Simulation summary

crystal  symmetry  functional  remark  mixing energy relative to In2GaAlSe6 and Sc2GaAlSe6 in the R3 structure [meV atom⁻¹]
ScInGaAlSe6  R3  PBE  doubtful: it includes the strain energy of another functional's geometry  -0.128